Simulation summary

With r2SCAN+rVV10, we obtain for antipolar orthorhombic (Pbca) HfO2 with Zr on 25% of the cation sites, with the dopants filling adjacent cation planes in turn, normal to the polar phase's c axis (stress-free, Hf24Zr8O64 cell) a V/N<sub>cation</sub> of 33.06 Å³.
Calculations on rock-salt GaN doped with 16.7 at.% Sc (cation basis) (zero stress, one Ga<sub>40</sub>Sc<sub>8</sub>N<sub>48</sub> special quasirandom structure (SQS)) with r2SCAN+rVV10 yield a V/N<sub>cation</sub> of 19.37 Å³.
With r2SCAN+rVV10, we obtain for polar orthorhombic (Pca21) HfO2 with Si on 6.25% of the cation sites (stress-free, one quasi-random Hf30Si2O64 cell, lowest unconstrained path found for polarization reversal in 32 formula units) a volume per cation site at the transition state of 32.85 Å³ and a calculated energy band gap (at the transition state) of 4.89 eV.
Calculations on Ga-substituted polar orthorhombic Hf<sub>0.5</sub>Zr<sub>0.5</sub>O<sub>2</sub> with Ga on 6.25% of cation sites and 1.56% of the O sites vacant to compensate it (film orientation (001), biaxial strain -1%, one Hf<sub>15</sub>Zr<sub>15</sub>Ga<sub>2</sub>O<sub>63</sub> SQS, switching path: uniform, polar ↔ spacer layer swap) with r2SCAN+rVV10 yield a volume per cation site at the transition state of 32.90 Å³ and a calculated energy band gap (at the transition state) of 4.09 eV.
Calculations on ZrO<sub>2</sub> in the tetragonal P42/nmc phase (epitaxially strained to the (011) plane of the polar phase at +1% biaxial strain, in its own lowest-energy orientation) with r2SCAN+rVV10 yield a V/N<sub>cation</sub> of 34.34 Å³ and a σ<sub>in</sub>-plane, mean (+ tensile, − compressive) of 4.3 GPa.
With r2SCAN+rVV10, we obtain for Ca-substituted polar orthorhombic Hf<sub>0.5</sub>Zr<sub>0.5</sub>O<sub>2</sub> with Ca on 3.12% of cation sites and 1.56% of the O sites vacant to compensate it ((111) film with ε<sub>xx</sub> = ε<sub>yy</sub> = -3% in the film plane, one Zr<sub>16</sub>Hf<sub>15</sub>CaO<sub>63</sub> SQS supercell, all polar units switched together via the tetragonal phase) a volume per cation site at the transition state of 33.04 Å³ and a calculated energy band gap (at the transition state) of 4.17 eV.
Calculations on HfO<sub>2</sub> in the tetragonal P42/nmc phase (epitaxially strained to the (111) plane of the polar phase at -1% biaxial strain, in its own lowest-energy orientation) with r2SCAN+rVV10 yield a V/N<sub>cation</sub> of 32.79 Å³ and a σ<sub>in</sub>-plane, mean (+ tensile, − compressive) of -2.0 GPa.
With r2SCAN+rVV10, we obtain for polar orthorhombic (space group No. 29) ZrO<sub>2</sub> co-substituted with La (3.12% of cation sites) and Al (3.12% of cation sites) plus compensating O-site vacancies (1.56% of O sites) (zero stress, single Zr<sub>30</sub>LaAlO<sub>63</sub> SQS, homogeneous polarization switching via the tetragonal phase) a volume per cation site at the transition state of 34.21 Å³ and a calculated energy band gap (at the transition state) of 3.99 eV.
With r2SCAN+rVV10, we obtain for ZB AlN containing 4.17% gadolinium (cation basis) (zero stress, one Al<sub>46</sub>Gd<sub>2</sub>N<sub>48</sub> special quasirandom structure (SQS)) a V/N<sub>cation</sub> of 21.37 Å³.
With r2SCAN+rVV10, we obtain for wz-Al<sub>0.67</sub>Sc<sub>0.33</sub>N with a cation-site B concentration of 16.7% ((0001) film under 0% biaxial strain, one quasirandom Al<sub>24</sub>Sc<sub>16</sub>B<sub>8</sub>N<sub>48</sub> supercell, lowest of the unconstrained polarization-reversal paths found, 48 f.u. reversed) a volume per cation site at the transition state of 22.30 Å³, a c/a ratio at the saddle point of 1.545 and a calculated energy band gap (at the transition state) of 2.38 eV.
Calculations on polar orthorhombic Hf<sub>0.5</sub>Zr<sub>0.5</sub>O<sub>2</sub> (space group 29) with a cation-site Ce fraction of 6.25% ((111) film under -2% biaxial strain, one quasirandom Hf<sub>15</sub>Zr<sub>15</sub>Ce<sub>2</sub>O<sub>64</sub> supercell, lowest of the unconstrained polarization-reversal paths found, 32 f.u. reversed) with r2SCAN+rVV10 yield a volume per cation site at the transition state of 33.91 Å³ and a calculated energy band gap (at the transition state) of 2.47 eV.
With r2SCAN+rVV10, we obtain for wurtzite AlN with In on 16.7% of the cation sites ((0001) film at -1% biaxial strain, one quasi-random Al40In8N48 cell) a V/N<sub>cation</sub> of 21.91 Å³, a c/a ratio of 1.634, a mean internal coordinate u of 0.3777 and a σ<sub>in</sub>-plane, mean (+ tensile, − compressive) of -4.6 GPa.
Calculations on layered hexagonal (held flat) GaN with Lu on 8.33% of the cation sites (clamped to the wurtzite phase's (0001) plane at +3% biaxial strain, one quasi-random Ga44Lu4N48 cell) with r2SCAN+rVV10 yield a V/N<sub>cation</sub> of 22.74 Å³, a c/a ratio of 1.438 and a σ<sub>in</sub>-plane, mean (+ tensile, − compressive) of -4.4 GPa.
Calculations on polar orthorhombic (Pca21) HfO2 with Ce on 6.25% of the cation sites ((111) film at +3% biaxial strain, one quasi-random Hf30Ce2O64 cell, uniform polarization reversal through the tetragonal structure) with r2SCAN+rVV10 (remark: the tetragonal structure is distorted) yield a volume per cation site at the transition state of 34.54 Å³ and a calculated energy band gap (at the transition state) of 2.38 eV.
With r2SCAN+rVV10, we obtain for antipolar orthorhombic (Pbca) HfO2 with Si on 6.25% of the cation sites (clamped to the polar phase's (111) plane at -1% biaxial strain, in its own lowest orientation, one quasi-random Hf30Si2O64 cell) a V/N<sub>cation</sub> of 32.27 Å³ and a σ<sub>in</sub>-plane, mean (+ tensile, − compressive) of -2.2 GPa.
With r2SCAN+rVV10, we obtain for Ca-substituted polar orthorhombic ZrO<sub>2</sub> with Ca on 3.12% of cation sites and 1.56% of the O sites vacant to compensate it ((001) film under +3% biaxial strain, one quasirandom Zr<sub>31</sub>CaO<sub>63</sub> supercell, lowest of the unconstrained polarization-reversal paths found, 32 f.u. reversed) a volume per cation site at the transition state of 35.63 Å³ and a calculated energy band gap (at the transition state) of 3.90 eV.
With r2SCAN+rVV10, we obtain for Mg+V co-substituted rocksalt AlN (cation-site fractions: 4.17% Mg, 2.08% V) (zero stress, one Al<sub>45</sub>Mg<sub>2</sub>VN<sub>48</sub> special quasirandom structure (SQS)) a V/N<sub>cation</sub> of 16.59 Å³.
Calculations on wurtzite AlN with Cr on 50% of the cation sites (stress-free, one quasi-random Al24Cr24N48 cell) with r2SCAN+rVV10 (remark: an electronic state is unsure) yield a V/N<sub>cation</sub> of 21.22 Å³, a c/a ratio of 1.411, a mean internal coordinate u of 0.4209 and a net spin magnetization per simulation cell (FM initial moments) of 72 μB.
With r2SCAN+rVV10, we obtain for columnar-ordered Sc-substituted wurtzite GaN (Sc on 50% of cation sites, filled columns parallel to the c axis) (mechanically free, Ga<sub>24</sub>Sc<sub>24</sub>N<sub>48</sub> cell, lowest of the unconstrained pathways found for reversing the polarization of 48 formula units) a volume per cation site at the transition state of 24.77 Å³, a c/a ratio at the saddle point of 1.371 and a calculated energy band gap (at the transition state) of 1.93 eV.
Calculations on vacancy-compensated Sc-doped ZrO<sub>2</sub> (monoclinic, P21/c) with 6.25% Sc on cation sites and 1.56% vacancies on O sites (epitaxially strained to the (111) plane of the polar phase at 0% biaxial strain, in its own lowest-energy orientation, single Zr<sub>30</sub>Sc<sub>2</sub>O<sub>63</sub> SQS) with r2SCAN+rVV10 (remark: the monoclinic phase is strongly distorted) yield a V/N<sub>cation</sub> of 35.38 Å³ and a σ<sub>in</sub>-plane, mean (+ tensile, − compressive) of 3.3 GPa.
Calculations on AlN in the wurtzite structure ((0001) thin film, -3% epitaxial strain, lowest unconstrained path found for ferroelectric switching of 48 f.u.) with r2SCAN+rVV10 yield a volume per cation site at the transition state of 20.25 Å³, a c/a ratio at the saddle point of 1.714 and a calculated energy band gap (at the transition state) of 4.81 eV.
With r2SCAN+rVV10, we obtain for Yb-substituted polar orthorhombic ZrO<sub>2</sub> with Yb on 12.5% of cation sites and 3.12% of the O sites vacant to compensate it (stress-free, one Zr<sub>28</sub>Yb<sub>4</sub>O<sub>62</sub> SQS, most favourable unconstrained ferroelectric reversal path identified in a cell of 32 f.u.) (remark: 4f levels left out) a volume per cation site at the transition state of 34.28 Å³ and a calculated energy band gap (at the transition state) of 4.17 eV.
Calculations on ZB AlN containing 66.7% gallium (cation basis) (zero stress, one Ga<sub>32</sub>Al<sub>16</sub>N<sub>48</sub> special quasirandom structure (SQS)) with r2SCAN+rVV10 yield a V/N<sub>cation</sub> of 21.99 Å³.
Calculations on antipolar orthorhombic (Pbca) HfO<sub>2</sub> doped with 3.12 cat.% Sr, charge-compensated by oxygen vacancies on 1.56% of the O sites (epitaxially strained to the (111) plane of the polar phase at +2% biaxial strain, in its own lowest-energy orientation, single Hf<sub>31</sub>SrO<sub>63</sub> SQS) with r2SCAN+rVV10 yield a V/N<sub>cation</sub> of 34.10 Å³ and a σ<sub>in</sub>-plane, mean (+ tensile, − compressive) of 7.8 GPa.
Calculations on antipolar orthorhombic (Pbca) ZrO2 with La on 12.5% of the cation sites and compensating vacancies on 3.12% of the O sites (stress-free, one quasi-random Zr28La4O62 cell) with r2SCAN+rVV10 yield a V/N<sub>cation</sub> of 35.03 Å³.
Calculations on antipolar orthorhombic (Pbca) HfO<sub>2</sub> doped with 18.8 cat.% Ga, charge-compensated by oxygen vacancies on 4.69% of the O sites (zero stress, one Hf<sub>26</sub>Ga<sub>6</sub>O<sub>61</sub> special quasirandom structure (SQS)) with r2SCAN+rVV10 yield a V/N<sub>cation</sub> of 32.28 Å³.
With r2SCAN+rVV10, we obtain for ZB Al<sub>0.67</sub>Sc<sub>0.33</sub>N containing 12.5% indium (cation basis) (zero stress, one Al<sub>26</sub>Sc<sub>16</sub>In<sub>6</sub>N<sub>48</sub> special quasirandom structure (SQS)) a V/N<sub>cation</sub> of 24.40 Å³.
With r2SCAN+rVV10, we obtain for antipolar orthorhombic (Pbca) HfO2 with Ce on 12.5% of the cation sites, with the dopants filling adjacent cation planes in turn, normal to the polar phase's a axis (supercell of Hf<sub>28</sub>Ce<sub>4</sub>O<sub>64</sub>, σ<sub>ij</sub> = 0 for all components) a V/N<sub>cation</sub> of 33.85 Å³.
Calculations on wz-AlN with a cation-site Sc concentration of 25% ((0001) thin film, in-plane biaxial strain -2%, one Al<sub>36</sub>Sc<sub>12</sub>N<sub>48</sub> quasirandom supercell, homogeneous ferroelectric switching along the path through the planar h-BN-like configuration) with r2SCAN+rVV10 yield a volume per cation site at the transition state of 19.70 Å³, a c/a ratio at the saddle point of 1.448 and a calculated energy band gap (at the transition state) of 2.08 eV.
With r2SCAN+rVV10, we obtain for wurtzite AlN with Ca on 4.17% of the cation sites and O on 4.17% of the anion sites (cell relaxed to zero stress, single Al<sub>46</sub>Ca<sub>2</sub>N<sub>46</sub>O<sub>2</sub> SQS, all units switched together via the layered hexagonal phase) a volume per cation site at the transition state of 19.98 Å³, a c/a ratio at the saddle point of 1.290 and a calculated energy band gap (at the transition state) of 3.66 eV.
Calculations on polar orthorhombic Hf<sub>0.5</sub>Zr<sub>0.5</sub>O<sub>2</sub> (space group 29) with a cation-site Sn fraction of 12.5% (stress-free, one Hf<sub>14</sub>Zr<sub>14</sub>Sn<sub>4</sub>O<sub>64</sub> SQS, homogeneous ferroelectric reversal, oxygen shifting across the cation planes via the Pbcm phase) with r2SCAN+rVV10 yield a volume per cation site at the transition state of 32.65 Å³ and a calculated energy band gap (at the transition state) of 4.33 eV.
With r2SCAN+rVV10, we obtain for wz-AlN with a cation-site Lu concentration of 8.33% ((0001) film, -2% biaxial strain, one Al<sub>44</sub>Lu<sub>4</sub>N<sub>48</sub> SQS) a V/N<sub>cation</sub> of 21.04 Å³, a c/a ratio of 1.642, a mean internal coordinate u of 0.3777 and a σ<sub>in</sub>-plane, mean (+ tensile, − compressive) of -9.2 GPa.